Computed values

individual ruthenium atom adsorbed on Cu(100) with 1/4 ML of ruthenium embedded in the first atomic layer by transition-state theory on RPBE with PBEsol's prefactor (remark: not checked against measurements; the program warned about an electronic state; the slab's magnetism may be an artefact; the added element's arrangement is assumed) -> rate per path of hopping in the easiest direction (25 °C) 3.7e-05 s⁻¹, rate per path of hopping in the easiest direction (100 °C) 0.10 s⁻¹, rate per path of hopping in the easiest direction (250 °C) 850 s⁻¹, rate per path of hopping in the easiest direction (400 °C) 130000 s⁻¹